{"compound": "Ca₄CI₄", "space_group": "I4/mmm", "method": "SevenNet-l3i5 (machine-learned potential)", "volume per atom [Å³/atom]": 29.8}
{"compound": "ordered W₀.₅Mo₀.₅SSe", "system": "2D form, uniaxially strained by +3.2% along a shortest lattice vector", "method": "HSE06 hybrid DFT", "calculated bandgap [eV]": 1.88}